Crystal & Space group & Functional & Result \\
\hline
PuPd5Al2 & I4/mmm & DFT (r2SCAN) & density ρ 10.7 g/cc \\
AgLaBaS3 & C2/m & r²SCAN+rVV10 & centre of gravity of the occupied La 4f states with respect to the top of the valence band -1.52 eV; S 3p orbital occupancy per atom 5.0; centre of gravity of the occupied S 3p states with respect to the top of the valence band -2.05 eV \\